Calculated properties

| Crystal | Space group | Case | Functional | Remark | Result |
|---|---|---|---|---|---|
| Cu₂ScAlO₄ (copper scandium aluminum oxide) | C2/m, no. 12 | - | r²SCAN | - | shortest distance from Cu to its first shell of neighbours 1.844 Å; longest distance from Cu to its first shell of neighbours 1.847 Å |
| BiTlSeTe | R3m, no. 160 | under biaxial strain of -3% in the (0001) plane | PBE | - | calculated band gap 0.00 eV |
| Zr₃GeO₈ | I4̄2m, no. 121 | uniaxial strain ∥ [110]: +2% | PBE | - | energy relative to the unstrained cell 3.277 meV/atom; uniaxial stress, positive in tension 4.833 GPa |
| intermetallic FeCo₂ | C2/m, no. 12 | uniaxial strain ∥ [001]: -0.75% | PBEsol | - | volume 10.6 Å³/atom |
| CsCl-type RuZr | - | - | MACE-MPA-0 (machine-learned potential) | - | shear modulus (Hill average) 73.69 GPa; Young's modulus (Hill average) 195.9 GPa; elastic constant C11 334.7 GPa; elastic constant C12 118.9 GPa; elastic constant C44 56.85 GPa |
| Ga₄Se₃S | P3m1, no. 156 | +3.6% shear deformation between [112̄0] and [0001] | HSE06@PBE | - | calculated smallest direct gap 1.737 eV |
| TaMoO₄ (tantalum molybdenum oxide) | P2₁/c, no. 14 | +1.12% shear deformation between [001] and [010] | PBE | - | mean distance to the nearest neighbour 2.027 Å; shortest distance from Mo to its first shell of neighbours 2.087 Å; longest distance from Mo to its first shell of neighbours 2.161 Å |
| Ga₄TeSeS₂ | P3m1, no. 156 | - | optB88-vdW | doubtful: the gap is so narrow that the bands may be crossed or inverted | calculated band gap 0.05 eV |
| InAlN₂ (indium aluminum nitride) | P3m1, no. 156 | - | r²SCAN | - | density 5.450 g/cm³; mean distance to the nearest neighbour 1.951 Å; lattice constant a 3.309 Å; lattice constant c 5.457 Å; mean distance from the N site to its 4 nearest neighbours 2.037 Å |
| TiNiSi4 | R-3m | +0.5% uniaxial strain along [11-20] | LDA | - | density of states within about 0.2 eV of the Fermi level 0.337 states/eV per atom; energy relative to the unstrained cell 0.191 meV/atom; uniaxial stress, positive in tension 0.805 GPa |
| intermetallic Ta₂NbWMo₂ | Cmm2, no. 35 | under biaxial strain of +0.5% in the (100) plane | PBEsol | - | density of states within about 0.2 eV of the Fermi level 0.664 states/eV per atom; energy relative to the unstrained cell 1.062 meV/atom; mean in-plane stress, positive in tension 2.078 GPa |
| Cd4Zn2Se3Te3 | Cm | -3.6% uniaxial strain along [010] | Stillinger-Weber (force field) | - | energy relative to the unstrained cell 7.247 meV/atom; uniaxial stress, positive in tension -2.289 GPa |